Q: What does DFT-r2SCAN give for the (010) surface of Sc2CuGe2 (C2/m) (8.1 Å film)?
A: The surface energy is 1.7 J/m².

Task: estimate the PET-OMAD-S (machine-learned potential) result for In4Al2P2Sb3As (Pm).
Answer: volume 28 Å³ per atom

Q: What does DFT-r2SCAN give for the (100) surface of V7Si (I4/mmm) (6.3 Å film)?
A: The surface energy is 2.7 J/m².

Task: estimate the DFT-HSE06 result for a (101) film of IrTa (~11 Å slab cut parallel to {210} of the cubic parent structure, with Rh occupying the outermost Ir sites).
Answer: calculated band gap 0.0 eV

Q: What does r²SCAN+D3(BJ) give for the v_In⁰ defect in InHS (P-1) (24-atom supercell)?
A: The calculated gap between filled and empty levels is 0.000 eV.

Q: What does HISS give for the (100) facet of MgYbGe (Pnma) (film thickness 3.6 Å)?
A: The calculated band gap is 0.7 eV.

Q: What does AM05 give for In substituting for Zn in Ba3Sr3AgZn2 (P31m) (1 in 6) (remark: doubtful: it includes the strain energy of another functional's geometry)?
A: The substitution energy is -1.0 eV.

Q: What does DFT (LDA) give for a sheet of TiP2O6F2 (P-3) (2 layers)?
A: The electron affinity is 5.4 eV.

Q: What does DFT-r2SCAN give for the Zn_Cu defect in NbCuK2S4 (Fddd) (sublattice concentration 1/4)?
A: The net spin moment of the cell is 1 μB and the largest spin moment on one atom is 0.246 μB.

Q: What does r²SCAN+D3(BJ)-ATM give for a neutral Zn vacancy (site 4 of 4) in Cd3Zn4S7 (Cm) (28-atom cell, from the pure elements)?
A: The formation energy is 4.7 eV.

Q: What does DFT-PBEsol give for the (10-10) facet of Sr6SiSn2 (P-62m) (film thickness 14.9 Å)?
A: The work function is 2.4 eV.

Q: What does DFT-r2SCAN give for As substituting for Ge in α-ThSi2-type LaGe2 (I41/amd) (1 in 20)?
A: The density of states within about 0.4 eV of the Fermi level is 0.435 states/eV per atom.